Simulation summary

Calculations on the gas-phase dissociative electron attachment e⁻ + MoO2H(iPr-amd) → MoO2H⁻ + iPr-amd (iPr-amd: N,N'-diisopropylacetamidinato) with ωB97M-V//ωB97X-D3(BJ) (remark: not checked against measurements) yield a reaction threshold energy from thermochemistry at 0 K of 2.27 eV.
With CCSD(T)//ωB97X-D3(BJ), we obtain for the gas-phase dissociative electron attachment e⁻ + YCl2(OSiMe3) → YCl2 + OSiMe3⁻ (remark: not checked against measurements) a reaction threshold energy from thermochemistry at 0 K of 2.91 eV.
With r2SCAN-D4//ωB97X-D3(BJ), we obtain for the gas-phase ion-pair formation e⁻ + Si(OMe)3(dmae) → Si(OMe)3⁻ + dmae⁺ (rearranged) + e⁻ (dmae: 2-dimethylaminoethoxo) (remark: not checked against measurements) a reaction threshold energy from thermochemistry at 0 K of 8.63 eV.
Calculations on dissociative electron ionisation of an isolated Cr(CO)4(OH2) molecule into Cr(CO)3(OH2)⁺, neutral CO and 2 outgoing electrons with ωB97M-V//ωB97X-D3(BJ) (remark: not checked against measurements; far from the other functionals; a ground state's spin is unsure) yield a reaction threshold energy from thermochemistry at 0 K of 6.98 eV.
With PBE0-D3(BJ)//ωB97X-D3(BJ), we obtain for the gas-phase dissociative electron attachment e⁻ + Te(NEtMe)2 → Te(NEtMe) + NEtMe⁻ (remark: not checked against measurements) a reaction threshold energy from thermochemistry at 0 K of 1.13 eV.
Calculations on the gas-phase dissociative electron attachment e⁻ + LaCp2H → LaCpH + Cp⁻ with PBE0-D3(BJ)//ωB97X-D3(BJ) (remark: not checked against measurements) yield a reaction threshold energy from thermochemistry at 0 K of 2.49 eV.
Calculations on the gas-phase dissociative electron attachment e⁻ + Nb(O)HEt2 → Nb(O)HEt⁻ (rearranged) + C2H5 with ωB97M-V//ωB97X-D3(BJ) (remark: not checked against measurements) yield a reaction threshold energy from thermochemistry at 0 K of 1.76 eV.
Calculations on the gas-phase ion-pair formation e⁻ + AsH2(SMe) → AsH2⁻ + SMe⁺ (rearranged) + e⁻ with r2SCAN-D4//ωB97X-D3(BJ) (remark: not checked against measurements) yield a reaction threshold energy from thermochemistry at 0 K of 9.19 eV.
Calculations on the gas-phase dissociative ionization e⁻ + SnMe3(NiPr2) → SnMe2(NiPr2)⁺ + CH3 + 2 e⁻ with r2SCAN-D4//ωB97X-D3(BJ) (remark: not checked against measurements) yield a reaction threshold energy from thermochemistry at 0 K of 8.35 eV.
Calculations on the gas-phase ion-pair formation e⁻ + PMe2(tBu) → PMe(tBu)⁺ + CH3⁻ + e⁻ with CCSD(T)//ωB97X-D3(BJ) (remark: not checked against measurements) yield a reaction threshold energy from thermochemistry at 0 K of 10.43 eV.
Calculations on the gas-phase dissociative ionization e⁻ + Pd(MeCp)(allyl) → Pd(MeCp) + allyl⁺ + 2 e⁻ with r2SCAN-D4//ωB97X-D3(BJ) (remark: not checked against measurements) yield a reaction threshold energy from thermochemistry at 0 K of 11.42 eV.
Calculations on the gas-phase dissociative ionization e⁻ + NbF4(NHtBu) → NbF3(NHtBu) + F⁺ + 2 e⁻ with B2GP-PLYP-D3(BJ)//ωB97X-D3(BJ) (remark: not checked against measurements) yield a reaction threshold energy from thermochemistry at 0 K of 22.65 eV.
With r2SCAN-D4//ωB97X-D3(BJ), we obtain for the gas-phase dissociative ionization e⁻ + VCl3(NMe2) → VCl3 + NMe2⁺ (rearranged) + 2 e⁻ (remark: not checked against measurements) a reaction threshold energy from thermochemistry at 0 K of 8.93 eV.
With PBE0-D3(BJ)//ωB97X-D3(BJ), we obtain for the gas-phase ion-pair formation e⁻ + NbF5(NCMe) → NbF4(NCMe)⁺ + F⁻ + e⁻ (NCMe: acetonitrile) (remark: not checked against measurements) a reaction threshold energy from thermochemistry at 0 K of 8.74 eV.
With B2GP-PLYP-D3(BJ)//ωB97X-D3(BJ), we obtain for dissociative electron attachment to gas-phase Cr(C6H6)(CO)2 producing Cr(C6H6)(CO)⁻ and CO (remark: not checked against measurements; a ground state's spin is unsure; spin-contaminated) a reaction threshold energy from thermochemistry at 0 K of 1.51 eV.
Calculations on the gas-phase dissociative electron attachment e⁻ + Ti(MeCp)H3 → Ti(MeCp)H2⁻ + H with PBE0-D3(BJ)//ωB97X-D3(BJ) (remark: not checked against measurements) yield a reaction threshold energy from thermochemistry at 0 K of 1.37 eV.
Calculations on the gas-phase dissociative electron attachment e⁻ + ZrCp(NMe2) → Zr(NMe2)⁻ + Cp with CCSD(T)//ωB97X-D3(BJ) (remark: not checked against measurements) yield a reaction threshold energy from thermochemistry at 0 K of 3.99 eV.
With PBE0-D3(BJ)//ωB97X-D3(BJ), we obtain for the gas-phase dissociative ionization e⁻ + ZrCp(NMe2)3 → ZrCp(NMe2)2 + NMe2⁺ (rearranged) + 2 e⁻ (remark: not checked against measurements) a reaction threshold energy from thermochemistry at 0 K of 9.30 eV.
Calculations on the gas-phase ion-pair formation e⁻ + Co(vtms)(CO)(NO) → Co(vtms)(NO)⁻ + CO⁺ + e⁻ (vtms: vinyltrimethylsilane) with r2SCAN-D4//ωB97X-D3(BJ) (remark: not checked against measurements) yield a reaction threshold energy from thermochemistry at 0 K of 14.97 eV.
Calculations on the gas-phase ion-pair formation e⁻ + Ti(NMe2)2(OH)2 → Ti(NMe2)(OH)2⁻ + NMe2⁺ (rearranged) + e⁻ with PBE0-D3(BJ)//ωB97X-D3(BJ) (remark: not checked against measurements; a ground state's spin is unsure) yield a reaction threshold energy from thermochemistry at 0 K of 8.90 eV.
With ωB97M-V//ωB97X-D3(BJ), we obtain for the gas-phase dissociative ionization e⁻ + Mo(NtBu)2(NMe2) → Mo(NtBu)2 + NMe2⁺ (rearranged) + 2 e⁻ (remark: not checked against measurements; a ground state's spin is unsure) a reaction threshold energy from thermochemistry at 0 K of 9.37 eV.
With ωB97M-V//ωB97X-D3(BJ), we obtain for the dissociative (e,2e) reaction of gas-phase MoCl5(NiPr2) leading to neutral MoCl5 and structurally rearranged NiPr2⁺ (remark: not checked against measurements; spin-contaminated) a reaction threshold energy from thermochemistry at 0 K of 5.67 eV.
With B2GP-PLYP-D3(BJ)//ωB97X-D3(BJ), we obtain for the gas-phase dissociative electron attachment e⁻ + TaCl4(hfac) → TaCl4 + hfac⁻ (hfac: hexafluoroacetylacetonato) (remark: not checked against measurements) a reaction threshold energy from thermochemistry at 0 K of 0.42 eV.
Calculations on the gas-phase ion-pair formation e⁻ + Se(NMe2)2 → Se(NMe2)⁻ + NMe2⁺ (rearranged) + e⁻ with PBE0-D3(BJ)//ωB97X-D3(BJ) (remark: not checked against measurements) yield a reaction threshold energy from thermochemistry at 0 K of 6.28 eV.